r²SCAN+rVV10 run on NaInSe2 [No. 166] finished: net magnetic moment = 0.0 μB/atom
DFT-PBEsol run on BaSb2Te [No. 123] finished: formation energy = -0.6 eV/atom
anisotropic Eliashberg theory in PBEsol run on La2RhIn8 [No. 123] finished: superconducting temperature by anisotropic Eliashberg theory = 0.0 K
r²SCAN, of the electrons alone, at long wavelengths run on rhombohedral neodymium aluminum oxide finished: refractive index = 2.060, birefringence = 0.028